PET-OMat-S (machine-learned potential) run on Ir3Pt intermetallic (space group #139), neutral C in an interstitial position (C(i)), platinum-rich, 32 atoms/cell finished: defect formation energy = 1.87 eV
HSE06 hybrid DFT run on strontium zinc gallium germanide (Sr2Zn4Ga3Ge) (space group #21), neutral Ga-on-Zn antisite defect (Ga(Zn)) (site 3 of 3), supercell size: 30 atoms, reference: pure elements (remark: doubtful: it includes the strain energy of another functional's geometry) finished: defect formation energy = -0.22 eV
BEEF-vdW run on niobium vanadium silicide (Nb4VSi3) (space group #15), neutral vacancy on the vanadium sublattice (v(V)), supercell size: 32 atoms, reference: pure elements (remark: doubtful: it includes the strain energy of another functional's geometry) finished: defect formation energy = 2.97 eV
HSE06 hybrid DFT run on Cs4Au2AsBi (space group #38), neutral Li in an interstitial position (Li(i)), supercell size: 32 atoms, reference: pure elements (remark: doubtful: it includes the strain energy of another functional's geometry) finished: defect formation energy = 1.19 eV
HSE06 hybrid DFT run on magnesium cobalt gallium carbide (MgCo6GaC2) (space group #225), neutral Co-on-Mg antisite defect (Co(Mg)), supercell size: 40 atoms, reference: pure elements (remark: doubtful: it includes the strain energy of another functional's geometry) finished: defect formation energy = 0.57 eV
DFT (PBEsol) run on RhPd12Ag3 (space group P4/mmm), neutral Ag vacancy (site 1 of 2), 32-atom cell, from the pure elements finished: defect formation energy = 1.68 eV
DFT (PBEsol) run on MgCu5 intermetallic (space group #155), neutral H in an interstitial position (H(i)), magnesium-rich, 24 atoms/cell (remark: doubtful) finished: defect formation energy = 0.10 eV
MACE-MPA-0 (machine-learned potential) run on La12InSn3 (space group P4/mmm), neutral Sn vacancy (site 2 of 2), 32-atom cell, from the pure elements finished: defect formation energy = 3.38 eV
DFT (PBEsol) run on BaPt4Pd8 intermetallic (space group #12), neutral Pt-on-Pd antisite defect (Pt(Pd)) (14-fold site), supercell size: 26 atoms, reference: pure elements finished: defect formation energy = 0.15 eV
DFT (PBEsol) run on TaNbIn (space group I4mm), neutral In vacancy, 27-atom cell, from the pure elements finished: defect formation energy = 3.28 eV
r²SCAN+SOC run on Pd4TiZrHfAs4 (space group #1), neutral vacancy on the As sublattice (V(As)) (next to 4 Pd, 2 Ti and 2 Zr), supercell size: 33 atoms, reference: pure elements (remark: doubtful: it includes the strain energy of another functional's geometry) finished: defect formation energy = 3.06 eV
r2SCAN meta-GGA run on YMnPt6 intermetallic (space group #123), neutral vacancy on the Pt sublattice (V(Pt)) (next to 2 Mn, 8 Pt and 2 Y), supercell size: 32 atoms, reference: pure elements (remark: doubtful: it includes the strain energy of another functional's geometry) finished: defect formation energy = 1.44 eV
DFT-LDA run on ReMo3S6Se2 (space group #25), neutral interstitial Se (Se(i)), supercell size: 24 atoms, reference: pure elements (remark: doubtful: it includes the strain energy of another functional's geometry) finished: defect formation energy = 2.13 eV
r²SCAN+rVV10 run on calcium iron nickel silicide (CaFeNiSi2) (space group #119), neutral Si-on-Fe antisite defect (Si(Fe)), supercell size: 45 atoms, reference: pure elements finished: defect formation energy = 0.22 eV
rVV10 run on Mo3Re2S7Te3 (space group Cm), neutral S vacancy (site 4 of 7), 30-atom cell, from the pure elements finished: defect formation energy = 2.16 eV
rev-vdW-DF2 run on CuAl7 intermetallic (space group #123), neutral Cu-on-Al antisite defect (Cu(Al)) (site 4 of 4), aluminum-rich, 32 atoms/cell (remark: doubtful: it includes the strain energy of another functional's geometry) finished: defect formation energy = -0.22 eV
HSE06 hybrid DFT run on Si4C3Ge (space group #31), neutral vacancy on the Si sublattice (V(Si)) (next to 3 C and 1 Ge), supercell size: 32 atoms, reference: pure elements (remark: doubtful: it includes the strain energy of another functional's geometry) finished: defect formation energy = 0.61 eV
r2SCAN meta-GGA run on Ti5Si3N (space group #193), neutral vacancy on the Ti sublattice (V(Ti)) (17-fold site), supercell size: 36 atoms, reference: pure elements finished: defect formation energy = 4.42 eV
r2SCAN meta-GGA run on vanadium tantalum niobium carbide (VTa2NbC4) (space group #119), neutral vacancy on the Nb sublattice (v(Nb)), supercell size: 32 atoms, reference: pure elements finished: defect formation energy = 4.51 eV
PET-OMat-S (machine-learned potential) run on MnPtCu2 intermetallic (space group #123), neutral Mn-on-Pt antisite defect (Mn(Pt)), supercell size: 32 atoms, reference: pure elements finished: defect formation energy = 1.58 eV
DFT-LDA run on Sn3Ge5Si4 (space group #8), neutral vacancy on the Si sublattice (V(Si)) (next to 3 Ge and 1 Si), supercell size: 36 atoms, reference: pure elements (remark: doubtful: it includes the strain energy of another functional's geometry) finished: defect formation energy = 1.59 eV
PET-OMAD-S (machine-learned potential) run on La2Pd6BSn (space group C2/m), neutral Sn interstitial, 30-atom cell, from the pure elements finished: defect formation energy = 0.04 eV
SOGGA run on calcium lanthanum telluride (CaLa4Te5) (space group #87), neutral interstitial Te (Te(i)), supercell size: 30 atoms, reference: pure elements (remark: doubtful: it includes the strain energy of another functional's geometry) finished: defect formation energy = 1.02 eV
HSE06 hybrid DFT run on Zn2Cd5S6Se (space group #160), neutral vacancy on the S sublattice (V(S)) (site 3 of 6), supercell size: 42 atoms, reference: pure elements finished: defect formation energy = 2.97 eV
DFT (PBEsol) run on Al2NP (space group #31), neutral O in an interstitial position (O(i)), supercell size: 32 atoms, reference: pure elements finished: defect formation energy = -2.72 eV
r²SCAN+rVV10 run on scandium oxide (Sc6O5) (space group #12), neutral vacancy on the O sublattice (V(O)) (site 3 of 3), oxygen-rich, 33 atoms/cell finished: defect formation energy = 6.37 eV
SevenNet-l3i5 (machine-learned potential) run on Nb2Ta3CN4 (space group #156), neutral vacancy on the N sublattice (V(N)) (site 4 of 4), supercell size: 40 atoms, reference: pure elements finished: defect formation energy = 3.26 eV
SevenNet-l3i5 (machine-learned potential) run on ScCu9Al2 intermetallic (space group #12), neutral O in an interstitial position (O(i)), supercell size: 36 atoms, reference: pure elements finished: defect formation energy = -2.40 eV
PET-OMat-S (machine-learned potential) run on Mo2CoAl9 intermetallic (space group #1), neutral vacancy on the Al sublattice (V(Al)) (site 2 of 5), supercell size: 36 atoms, reference: pure elements finished: defect formation energy = 1.67 eV
optB88-vdW run on rubidium manganese selenide (Rb2Mn3Se4) (space group #72), neutral interstitial Rb (Rb(i)), supercell size: 36 atoms, reference: pure elements (remark: not the ground state; doubtful: it includes the strain energy of another functional's geometry) finished: defect formation energy = 0.41 eV
HSE06 hybrid DFT run on MgPd2Zn (space group I4/mmm), neutral Mg vacancy, 32-atom cell, from the pure elements (remark: doubtful: it includes the strain energy of another functional's geometry) finished: defect formation energy = 2.19 eV
DFT (PBEsol) run on Sc4Sb2PS (space group #10), neutral Sc-on-Sb antisite defect (Sc(Sb)) (site 1 of 2), supercell size: 32 atoms, reference: pure elements finished: defect formation energy = 3.37 eV